We ran GW (G0W0 from r²SCAN) on RbNaSe in P4/nmm, #129 (start: r²SCAN) and found that its computed band gap is 4.03 eV. When β-trisilicon tetranitride is calculated with r²SCAN+rVV10 with independent particles and HSE06's gap, at long wavelengths, the long-wave birefringence by independent particles is 0.013 and the long-wave refractive index by independent particles is 1.96. As measured, Si3N4 (P63/m) has a refractive index of 2.05 (β, at 589 nm, least principal value). We ran r²SCAN, of the electrons alone, at long wavelengths on Li2PbSiO4 in I-42m, #121 and found that its refractive index is 2.013 and its birefringence is 0.021. We ran a learned potential, quasi-harmonic to first order, on a structure that the potential relaxed and DFT didn't on LaPdGe in Imm2, #44 and found that its thermal expansion along c at 300 K by a learned potential is 5.4 10⁻⁶/K. When Ir2MnSi in Fm-3m is calculated with DFT-PBE, the computed band gap is 0.00 eV. When As2Te3O11 in P-1, #2 is calculated with r²SCAN+D4, the density is 5.02 g/cm³ and the energy above competing phases is -14 meV/atom. When Na2CdSnS4 in I-42m, #121 is calculated with DFT-r2SCAN, the volume is 26.8 Å³ per atom. We ran rev-vdW-DF2 on CsBiF4 in P21, #4 and found that its energy of formation is -2.67 eV per atom. We ran DFT-HSE06 on caesium azide in C2/m, #12 and found that its computed band gap is 5.58 eV. When AgAl2AsTe2 in I-4m2 is calculated with r²SCAN+rVV10, the density is 4.94 g/cm³ and the cohesive energy is 3.54 eV/atom. We ran r²SCAN+rVV10 on AuS2 in C2/c and found that its net moment is 0.00 μB per atom. We ran DFT-HSE06 on Tl2AcAuTe3 in R3m, #160 and found that its computed band gap is 0.39 eV. We ran DFT-r2SCAN on Ba2PbO3 in C2, #5 and found that its energy of formation is -2.26 eV per atom. When MoGa2Al3 in P6322, #182 is calculated with a learned potential, quasi-harmonic to first order, on a structure that the potential relaxed and DFT didn't, the thermal expansion along c at 300 K by a learned potential is 9.2 10⁻⁶/K. We ran DFT-r2SCAN on KBaNbO4 in P4/nmm, #129 and found that its volume is 15.8 Å³ per atom. We ran DFT-r2SCAN on LaZnPO in P4/nmm, #129 and found that its energy of formation is -2.09 eV per atom.